At the DD-PBE0 on HSE06 geometries level, a substitutional fluorine impurity at the oxygen site neighboring a substitutional lanthanum impurity at the zirconium site in HfZrO4 (Pc) (polar orthorhombic phase, Hf and Zr in alternate (001) planes, charge +1, spin 1/2, on the O site with 2 Hf and 1 Zr at a mean 2.11 Å, about C1 symmetry, nucleus: La with 7 O at 2.29 to 2.94 Å and 1 F at 2.47 Å, part of the defect, 2.32 Å from the atom with the most spin) (remark: a lower, rearranged state exists) shows a net spin within the atom's Voronoi cell of 0.033 electrons. According to RPBE, Al-site Ni at the [001] symmetric tilt Σ5 (310) boundary in the L1₂ intermetallic Al3Sc (areal solute density 1/1.06 nm⁻²) (remark: not checked against measurements) has a lowest segregation energy, referenced to a substitutional site in bulk Al3Sc (negative values favour segregation) of -0.98 eV. According to DFT-r2SCAN, Pd migration by the vacancy mechanism in HfC (Fm-3m) (on C's site, paired with a vacancy of C) (remark: not checked against measurements) has a solute–vacancy binding enthalpy at 0 K (positive when the pair is bound) of 0.14 eV. According to HSE06 ΔSCF on r2SCAN+rVV10 geometries, a surface O atom (bonded to H and 2 Al, and to Al of the adsorbate; donating 2 H bonds to O; 0.1 Å above the adsorbate-free surface's top heavy atom) beside the adsorbed product of the step O-H* + AlH3(NEtMe2) → O-AlH2(NEtMe2)* + H2 on hydroxylated α-Al2O3(0001), with 15.3 bridging OH per nm² (coverage 0.73 per nm²) (remark: its lab check passed, but had no case like this; the product may have lower forms) has an O 1s BE (vs. E_vac of the adsorbate-free surface, one-point calibration to experiment) of 535.91 eV and a XPS chemical shift of O 1s from the substrate component of 1.76 eV. According to rev-vdW-DF2, the reaction Ni(iPr-amd)2* → Ni(iPr-amd)* + iPr-amd* on Ni/Si-terminated NiSi(111) precovered with 1.3 N(CH3)2 per nm² (1.54 nm² cell, iPr-amd: N,N'-diisopropylacetamidinate) (remark: this method missed its lab check on clean surfaces' barriers; the surface itself rearranges; the layer rearranges into a higher form than its reference, and a lower one may exist; the clean surface was searched harder than the layer; DFT didn't follow the whole path; the clean surface's value is doubtful) has a ΔETS relative to the clean surface (gas-phase reference for both) of 0.48 eV. According to DD-PBE0 on r2SCAN geometries, interstitial Ru in amorphous MgAl2O4 (charge +1, Fermi level at the gap centre, ⟨lowest-energy site⟩ averaged over the simulation cells) (remark: not checked against measurements; a learned potential made the glass) has a solution energy relative to an isolated Ru atom of -2.14 eV. According to r2SCAN+rVV10, Be-doped monoclinic HfO2 (P21/c) with Be on 3.12% of cation sites and charge-compensating vacancies on 1.56% of O sites (film constrained in plane to the (001) net of the polar phase, biaxially strained by +2%, own lowest-energy orientation, alloy modeled by one Hf31BeO63 SQS) has a mean bond distance of Be to its bonded neighbours of 1.573 angstrom. According to r2SCAN-D4/SMD//B3LYP-D4, Si–Si bond cleavage by water in the Si cluster model SiH2(SiH3)-SiH3 in the aqueous phase (no added explicit water, 1 mol L⁻¹ etchant, direct reaction path bypassing any adduct) (remark: this method missed its lab check; the change with temperature is unreliable) has a base-10 logarithm of the per-bond Eyring rate (s⁻¹) in neat water at 80 °C of -13.8 and a base-10 logarithm of the per-bond Eyring rate (s⁻¹) in neat water at 160 °C of -9.7. According to DFT-r2SCAN, a Zn atom (bonded to 4 O; 3.64 Å from the defect) at an O vacancy holding one H (charge +1; as H on metal; the missing O was bonded to 1 Ga and 3 Zn; nearest metals Zn at 1.7 Å, Zn at 2.0 Å, Ga at 2.1 Å, Zn at 2.9 Å and Ga at 3.4 Å) in amorphous gallium-zinc oxide (1:1 Ga:Zn) (remark: not checked against measurements; a learned potential made the glass; without the cell's charged background, about 0.2 eV higher per unit of positive charge; with the core hole its sign may differ) has an initial-state chemical shift of the Zn 1s binding energy from its mean in the defect-free film of -0.06 eV and an initial-state Zn 1s core-level shift (CLS) from the same atom's binding energy in the pristine structure of 0.05 eV. At the r2SCAN ΔSCF level, an O atom (bonded to 4 Hf at 2.03 to 2.81 Å; 3.4 Å from the defect's centre; 4.5 Å into the amorphous HfO2 from the electrode's outer plane) at N on O's site (1.6 Å into the amorphous HfO2 from the electrode's outer plane) in a stack of Ti3AlC(001)/amorphous HfO2/Ti3AlC(001) (remark: atoms' shifts narrowly missed their lab check; one small model of the interface; the stack's own moments are left out; the shift's zero is unsure by a few tenths of an eV) shows an O 1s CLS vs. the mean BE 3–5.5 Å from the metal in defect-free a-HfO2 of -0.49 eV. At the RPBE//rev-vdW-DF2 level, Al(N(CH3)2)2Cp/Ni2Al3(10-11) (Al-terminated) (remark: the same calculation in rev-vdW-DF2 missed its lab check; an adsorbate's ring lies on the surface, and has nearly left its metal) shows a formation energy E_f with respect to Al(N(CH3)2)2Cp(g) of -1.29 eV and a ΔE_form (ref. Al(s), CH4(g), NH3(g), H2(g)) of 9.67 eV. According to optB86b-vdW on r2SCAN geometries, a substitutional niobium impurity at the titanium site in hexagonal TiB2 (P6/mmm) (element-rich limits at μi = μi(pure element) or where a vacancy formation energy reaches zero, other compounds neglected) (remark: not checked against measurements; may not be converged with the cell's size) has a Nb impurity formation energy in the Ti-rich limit, referenced to bulk Nb of 0.81 eV and a Nb impurity formation energy in the B-rich limit, referenced to bulk Nb of -2.48 eV. At the r2SCAN on HSE06 geometries level, Al on Ga's site next to Fe on Ga's site in beta-Ga2O3 (C2/m) (charge 0, spin 5/2, on the Ga site with 6 O at a mean 2.00 Å and the Ga site with 6 O at a mean 2.00 Å, about C1 symmetry, nucleus: O with 1 Ga at 1.84 Å, 1 Al at 1.89 Å and 1 Fe at 1.96 Å, 1.96 Å from the atom with the most spin) shows a ¹⁷O nuclear quadrupole coupling e²Qq/h of 3.67 MHz and a net spin within the atom's Voronoi cell of 0.159 electrons. According to harmonic transition-state theory on r2SCAN+rVV10//rev-vdW-DF2, the elementary step RuCl2(CO)3* → RuCl2(CO)2* + CO* over the Al termination of RuAl(100) in the presence of preadsorbed chlorine (3.7 atoms/nm²) (A = 1.07 nm²) (remark: the same calculation in rev-vdW-DF2 missed its lab check on clean surfaces' barriers; the search may have missed a lower arrangement of the layer; may be too fast, as any rise to the separated fragments isn't counted) has a base-10 logarithm of the forward reaction rate constant in s⁻¹ at 200 °C of 1.5, a base-10 logarithm of the forward reaction rate constant in s⁻¹ at 300 °C of 3.3, a base-10 logarithm of the forward reaction rate constant in s⁻¹ at 400 °C of 4.5 and a log10 of the reactive uptake coefficient at 300 °C, excluding site blocking by the layer of 0.0. According to HSE06-D3(BJ)//r2SCAN+rVV10, the etch step (*O)3Si(SH) + HF(g) + H2O(g) → (*O)3SiF + H2O(g) + H2S(g) (HF replacing SH, with H2O as the proton's relay) on α-cristobalite SiO2 cut along the (101) plane and hydroxylated to 4.9 Q³ Si–OH groups per nm² (in-plane cell area of 1.63 nm²) (remark: r2SCAN+rVV10 missed its lab check on barriers) has a ΔE‡ relative to the adsorbed reactants of 1.41 eV. According to optB86b-vdW on r2SCAN geometries, a substitutional niobium impurity at the silicon site in hexagonal Pd2Si (P-62m) (most stable of the symmetry-inequivalent sites, chemical-potential limits from the pure elements or the onset of spontaneous vacancies, other compounds neglected) (remark: not checked against measurements) has a Nb impurity formation energy in the Pd-rich limit, referenced to bulk Nb of -0.04 eV and a Nb impurity formation energy in the Si-rich limit, referenced to bulk Nb of 1.98 eV. At the r2SCAN+rVV10 level, monoclinic (P21/c) HfO2 with Y on 6.25% of the cation sites and P on 6.25% of the cation sites (stress-free, one quasi-random Hf28Y2P2O64 cell) (remark: not checked against measurements) shows a relative energy (polar Pca2_1 phase = 0) of -46.4 meV per formula unit. According to HSE06 ΔSCF on r2SCAN+rVV10 geometries, an N atom (bonded to 2 C, and to Ga of the surface) of intact adsorbed pyridine on clean (110)-oriented In0.5Ga0.5As surface (adsorbed at a surface density of 0.69 × 10¹⁴ per cm²) (remark: not checked against measurements; the alloy is an ordered stand-in; less sure, as electrons probably drifted into a level that the hole pulls down) has a N 1s chemical shift relative to N bonded to 2 C in gas-phase C5H5N of 0.24 eV. According to RPBE//r2SCAN+rVV10, the etch step (*N)3Si(NH2) + HF(g) + NH3(g) → (*N)3SiF + NH3(g) + NH3(g) (HF replacing NH2, with NH3 as the proton's relay) on a-Si3N4 with 4.3 NH2/nm² and 4.3 NH/nm² (reacting Si initially has N nearest neighbors at 1.73, 1.73, 1.79 and 1.79 Å and loses its bond to the one at 1.73 Å, 1.16 nm² cell) (remark: not checked against measurements; a proton is already shared or passed in the adsorbed state; one patch of a glass that a learned potential made; one site of one small amorphous model; the surface is metastable, as it has a lower form) has a total binding energy of the two coadsorbed reactants relative to the free molecules and surface (negative if bound) of -0.65 eV. According to transition-state theory with Eckart tunneling on ωB97M-V//ωB97X-D3(BJ), the gas-phase reaction HfCpCl3 + Si(OH)(OSiH3)3 → Hf(OH)Cl3 + Si(OSiH3)3(cyclo[CHCHCHCHCH]) (second reactant: a molecular model of a lone silanol; surface modeled: silica) (remark: not checked against measurements; another of the model's groups binds in the highest saddle, which may lie too low) has a log10 k_HPL at 100 °C (k in cm³/molecule/s) of -34.8, a log10 k_HPL at 200 °C (k in cm³/molecule/s) of -31.4, a log10 k_HPL at 300 °C (k in cm³/molecule/s) of -29.2 and a log10 k_HPL at 400 °C (k in cm³/molecule/s) of -27.6. According to B3LYP-D4/C-PCM, HF2⁻ attack on an AlF2(H2O)-OAl(OH)2(H2O) cluster representing Al2O3 with Al–O bond rupture in aqueous medium (3 additional explicit H₂O, etchant at 1 mol L⁻¹, path starting with binding of the new group at the metal center) (remark: this method missed its lab check; the metal has fewer neighbors than in many solids, so may react far more easily than its film; the metal may hold too few waters; ωB97M-V's barriers on metals are below measured ones; forms with a further bridge, which can be much lower, were left out) has a rise in G at 25 °C evaluated between the same two points as the ωB97M-V barrier of 23.2 kJ/mol. According to LC-ωPBE-D3(BJ)/SMD//B3LYP-D4, the breaking of the germanium–germanium bond in GeH(GeH3)2-GeH3 (a molecular model of germanium) by the HF2⁻ anion with the NH4⁺ cation in water (3 extra explicit H2O, [preassociated etchant] = 1 M, direct route, no adduct) (remark: this method missed its lab check; rough, as its top isn't a saddle; ωB97M-V's barriers for Ge and SiGe are far above those from measured etch rates) has an activation free energy at 25 °C (largest rise from the reactants or any earlier minimum) of 174.5 kJ/mol and a per-bond log10 TST rate (rate in s⁻¹) for 1 M preassociated etchant at T = 25 °C of -17.8. At the LC-ωPBE-D3(BJ)/SMD//B3LYP-D4 with no outer waters level, the aqueous equilibrium [Ce(H2O)9]⁴⁺ + C10H12N2O8⁴⁻ ⇌ [Ce(C10H12N2O8)(H2O)2] + 7 H2O (ligand, in any protonation state: ethylenediaminetetraacetate) (remark: the same calculation in ωB97M-V/SMD missed its lab check; the method's mean absolute error on like measurements is 10.4 log units) shows a log K for binding at 25 °C of 78.7. At the PBEsol on HSE06 geometries level, a substitutional lutetium impurity at the hafnium site neighboring a lithium interstitial in m-HfO2 (charge +1, spin 1/2, about C1 symmetry, nucleus: O with 2 Hf at 2.14 to 2.16 Å and 1 Lu at 2.31 Å, with the most spin) shows an isotropic hyperfine parameter a for ¹⁷O of -17.1 MHz, a ¹⁷O anisotropic HFCC A_aniso (A∥ = A_iso + 2A_aniso) of -66.4 MHz, a ¹⁷O nuclear quadrupole coupling e²Qq/h of -7.37 MHz and a net spin within the atom's Voronoi cell of 0.449 electrons. According to LC-ωPBE-D3(BJ)/SMD//B3LYP-D4, aqueous Si-Br hydrolysis on post-halogen-etch Si (Si(SiH3)3-Br cluster) with H3O⁺ as the acid (associative attack at 1 molar etchant, with 3 more water molecules included explicitly) (remark: this method missed its lab check; the change with temperature is unreliable; rough, as its top isn't a saddle; probably too high, as the hydronium must stay beside the bond) has a decadic logarithm of the Eyring–Polanyi rate per bond in s⁻¹ at 80 °C with etchant at 1 mol dm⁻³ of -1.8 and a decadic logarithm of the Eyring–Polanyi rate per bond in s⁻¹ at 160 °C with etchant at 1 mol dm⁻³ of -1.0. According to DFT-r2SCAN, P on Si's site next to a vacancy of Hf in HfSiO4 (I41/amd) (charge -3, atom: P with 4 O at 1.50 to 1.58 Å, part of the defect) has a P Bader charge q (ground state) of 3.76 e. According to optB88-vdW//rev-vdW-DF2, the reaction Rh(Me-amd)(CO)2* → Rh(CH3NC(CH3)NCH2)(CO)2* + H* on Rh(111) precovered with 23.5 B per nm² (1.57 nm² cell, Me-amd: N,N'-dimethylacetamidinate) (remark: the same calculation in rev-vdW-DF2 missed its lab check on clean surfaces' barriers; the layer has a lower arrangement that the search missed; the surface itself rearranges; the search may have missed a lower arrangement of the layer; it binds differently on the clean surface; the clean surface's cell may differ in width) has a ΔETS relative to the clean surface (gas-phase reference for both) of 0.55 eV. According to r2SCAN+rVV10//rev-vdW-DF2, the reaction AlH3(N(CH3)3)* → AlH2(N(CH3)3)* + H* on Mo(110) precovered with 2.9 (CH3)3CN per nm² (A = 1.75 nm²) (remark: the same calculation in rev-vdW-DF2 missed its lab check on clean surfaces' barriers; it may split as it lands) has an activation energy from the adsorbed reactant of 0.20 eV. According to PBEsol ΔSCF on r2SCAN+rVV10 geometries, a surface Ta atom (bonded to 5 N, and to 2 C of the adsorbate; 0.6 Å below the adsorbate-free surface's top heavy atom) beside intact adsorbed MgCp2 on distorted cubic TaN(100) without adsorbates (adsorbed at a surface density of 0.65 × 10¹⁴ per cm²) (remark: its lab check passed, but had no case like this; the thin slab distorts; the surface is metastable, as it has a lower form; partly dissociated, with a bond stretched by over 18%; the slab is probably too thin, so it may be 0.4 eV off; its calibration, in a metal, may not carry over) has a Ta 4f7/2 binding energy (referenced to the Fermi level, calibrated to one measured line) of 23.76 eV. At the HSE06-D3(BJ)//r2SCAN+rVV10 level, the etch step (*Si)3SiBr + MeOH(g) → (*Si)3Si(OCH3) + HBr(g) (MeOH replacing Br) on Si(111), with one Br on each top Si atom (1.15 nm² cell) (remark: not checked against measurements) shows a binding energy of the reactant to the surface (negative if bound) of -0.23 eV, a reaction energy ΔEr (free reactants → free products) of 0.24 eV, a reaction energy from separated reactants to adsorbed products of 0.01 eV and an E_des of the gaseous product of 0.23 eV. At the HSE06 ΔSCF on r2SCAN geometries level, a substitutional magnesium impurity at the gallium site neighboring a substitutional tin impurity at the gallium site in wurtzite GaN (charge 0, atom: Sn with 4 N at 2.01 to 2.07 Å, part of the defect) (remark: such values missed their lab check, which had only other elements) shows a Sn 3d core-level binding energy shift relative to substitutional Sn on the Ga site in charge state +1 of -0.48 eV. According to r2SCAN+rVV10, the band of the torsion of NH2 bonded to Al (mixed with the wag of NH2 bonded to Al; rock of NH2 bonded to Al; one mode per cell) at the reacting site before the step N-H* + MoO2Cl2 → N-MoO2Cl* + HCl on AlN(10-10) with NH2 and H coadsorbed one per site on all first-layer Al and N atoms respectively (simulation cell of 0.9 nm²) (remark: not checked against measurements; less sure, as it couples to atoms that were held) has an IR band intensity per simulation cell (electric field along the surface normal) of 16 km/mol.